When BaBeF4 (phase not stated) is measured, the refractive index is 1.461 (at 589 nm, greatest principal value) and the refractive index is 1.447 (at 589 nm, least principal value). Within r2SCAN shifted to the HSE06 gap, barite-type BaBeF4 is found to have a RI at 589 nm (along a) of 1.48, a n (E ∥ b, λ = 589 nm) of 1.47 and a refractive index for 589 nm light polarised parallel to the c-axis of 1.48.